Task: estimate the TASK on r²SCAN geometries result for Zn2SnO4 (P4122) with 6.25% Ge substitution for Zn (1.5×10²¹ cm⁻³) (charge-neutral periodic doping, site bonded to 4 oxygen atoms, cell fixed to the undoped r2SCAN lattice, dopant site symmetry 2, no spin-orbit interaction) (remark: not checked against measurements; another form is close in energy, and other methods may prefer it).
Answer: computed centroid of the Ge s-derived gap state above the VBM 2.02 eV, computed Ge s gap-state band bottom, measured from the valence-band maximum 1.71 eV, computed upper edge of the Ge s impurity band in the gap, above the VBM 2.08 eV, Ge s gap-state filling 100 % and Ge site projection of the Ge s impurity level in the gap 30 %

Q: What does TASK on r²SCAN geometries give for MgZnO2 (Pmc21) with Ge on 12.5% of the Mg sites (2.6×10²¹ cm⁻³) (ordered alloy, periodic array of neutral dopants, at the undoped r2SCAN lattice, no spin-orbit coupling) (remark: not checked against measurements; the host is distorted throughout the cell; the valence band edge is ill-defined)?
A: The computed centroid of the Ge s-derived gap state above the VBM is 1.44 eV, the computed Ge s gap-state band bottom, measured from the valence-band maximum is 1.21 eV, the computed upper edge of the Ge s impurity band in the gap, above the VBM is 1.55 eV, the Ge s gap-state filling is 100 % and the Ge site projection of the Ge s impurity level in the gap is 31 %.